HISS predicts that the (100) surface of La3Cu [Imm2] (9.0 Å film) has a calculated band gap of 0.00 eV.

hybrid DFT (HSE06) gives a (11-20)-oriented film of Pd-Ni compound PdNi (roughly 8 Å in thickness, outermost Pd sites occupied by Fe) a calculated band gap of 0.00 eV.

HSEsol predicts that a (0001)-oriented film of Y-Co compound Y₃Co₂ (slab thickness of about 12 Å) has a calculated band gap of 0.00 eV.

r2SCAN+D3(BJ) predicts that the magnesium copper arsenide MgCuAs [No. 156] has a calculated band gap of 0.00 eV.

DFT (r2SCAN) predicts that the Y-U-Bi compound Y₃UBi₄ [No. 221] has a calculated band gap of 0.00 eV.

hybrid DFT (HSE06) predicts that the (001) surface of Au-Cu compound Au₃Cu₂ [No. 71] (film 7.5 angstroms in thickness) has a calculated band gap of 0.00 eV.

hybrid DFT (HSE06) predicts that the (11-20) surface of lanthanum iridium germanide LaIrGe [No. 194] (film 6.4 angstroms in thickness) has a calculated band gap of 0.00 eV. In experiments on bulk LaIrGe (tI12 (LaPtSi), I41md), the band gap is 0 eV (a metal, no gap).

HISS gives the Fe-Co-Ni-Pt compound FeCoNi₂Pt₄ [No. 139] a calculated band gap of 0.00 eV.

DFT (r2SCAN) predicts that the (010) surface of Ag-Cu compound Ag₅Cu [No. 8] (film 7.1 angstroms in thickness) has a calculated band gap of 0.00 eV.

hybrid DFT (HSE06) predicts that the lanthanum gold oxide LaAuO [No. 166] has a calculated band gap of 0.97 eV.

HISS gives the (10-10) surface of Pd2NiAu [R-3m] (6.4 Å film) a calculated band gap of 0.00 eV.

hybrid DFT (HSE06) predicts that the (010) surface of cadmium mercury sulfide Cd₂HgS₃ [No. 36] (film 3.6 angstroms in thickness) has a calculated band gap of 2.58 eV.

AM05 predicts that the Mn-Pd compound MnPd₁₀ [No. 12] has a calculated band gap of 0.00 eV.

hybrid DFT (HSE06) predicts that the (11-20) surface of titanium ruthenium antimonide Ti₂Ru₃Sb₂ [No. 160] (film 10.9 angstroms in thickness) has a calculated band gap of 0.29 eV.

DFT (LDA) predicts that MgHg2STe2 [P1] has a calculated band gap of 0.00 eV.

HISS predicts that the (11-20) surface of Pb2STe [R3m] (12.8 Å film) has a calculated band gap of 1.76 eV.

hybrid DFT (HSE06) predicts that the (100) surface of CaNi4Sb2 [I4/mcm] (7.6 Å film) has a calculated band gap of 0.00 eV.

hybrid DFT (HSE06) predicts that a (10-10) film of Sc2FeCo3 (about 8 Å thick (on the ordered crystal's own axes), with Zr for the outermost Sc) has a calculated band gap of 0.00 eV.

hybrid DFT (HSE06) predicts that the (11-20) surface of magnesium aluminum boride MgAlB₄ [No. 191] (film 9.1 angstroms in thickness) has a calculated band gap of 0.00 eV. When bulk MgAlB4 (phase not stated) is measured, the band gap is 0 eV (a metal, no gap).

HISS gives the (110) surface of hafnium sulfide HfS [No. 109] (film 13.1 angstroms in thickness) a calculated band gap of 0.43 eV.

OFR2 predicts that the Mg-Rh-Pt compound Mg₅Rh₄Pt [No. 123] has a calculated band gap of 0.00 eV.

DFT (LDA) gives the Zr-In-Sn compound ZrInSn [No. 63] a calculated band gap of 0.00 eV.

DFT (r2SCAN) gives a (110)-oriented film of Mo-Pt-Pd compound MoPtPd (thickness ≈ 11 Å, indices referred to the ordered cell, Au substituted for the outermost Pd) a calculated band gap of 0.00 eV.

hybrid DFT (HSE06) predicts that the (100) surface of titanium germanide Ti₅Ge [No. 65] (film 5.8 angstroms in thickness) has a calculated band gap of 0.00 eV.

HSEsol gives the Mg-Y-Al compound MgYAl₄ [No. 164] a calculated band gap of 0.00 eV.

r2SCAN+SOC predicts that the (11-20) surface of platinum palladium silver boride PtPdAgB [No. 160] (film 7.7 angstroms in thickness) has a calculated band gap of 0.00 eV.

DFT (LDA) predicts that CuGeSiP₃ [No. 8] has a calculated band gap of 0.00 eV.

hybrid DFT (HSE06) predicts that the (110) surface of Mn-Pt-Al compound MnPt₂Al [No. 123] (film 4.0 angstroms in thickness) (remark: not the ground state) has a calculated band gap of 0.00 eV.

HSE03 gives the (100) surface of ordered InCl₀.₆I₀.₄ [No. 12] (film 6.3 angstroms in thickness) a calculated band gap of 2.39 eV.

DFT (LDA) predicts that Ru2CoAl3 [P4/nmm] has a calculated band gap of 0.00 eV.

DFT (r2SCAN) predicts that the (110) surface of hafnium vanadium nitride Hf₄VN₄ [No. 87] (film 9.8 angstroms in thickness) has a calculated band gap of 0.00 eV.

HSEsol predicts that a two-dimensional crystal of sodium zirconium chloride Na₂ZrCl₆ [No. 148] (4-layer-thick film) has a calculated band gap of 4.93 eV.